Computed values

Task: estimate the PBE result for Ni₃In [Pm3̄m, #221].
Answer: mean density of states in a window of roughly ±0.4 eV centred on EF 0.997 states/eV per atom, near-EF spin polarization -33.66 % and largest local spin magnetic moment μ_spin 0.258 μ_B